Computed values

surface reaction CH3C(C)CHC(C)CH3_ads → CH3C(C)CHC(C)CH2_ads + H_ads on Ru(0001) with 3.9 × 10¹⁴ cm⁻² of preadsorbed O, A = 1.02 nm²
functional: r2SCAN+rVV10//rev-vdW-DF2
remark: the same calculation in rev-vdW-DF2 missed its lab check on clean surfaces' barriers; the layer rearranges into a higher form than its reference, and a lower one may exist
reaction barrier measured from the adsorbed reactant: 1.09 eV
reverse barrier referenced to the products adsorbed separately: 0.64 eV
transition-state energy relative to that on the clean surface, both referenced to the gas phase: 0.90 eV

the reaction SiH3OH* → SiH3* + OH* on Mo(321)
functional: rev-vdW-DF2
remark: this method missed its lab check; it probably has a faster way to split
reaction barrier measured from the adsorbed reactant: 0.25 eV
apparent activation energy relative to the gas-phase reactant: -2.15 eV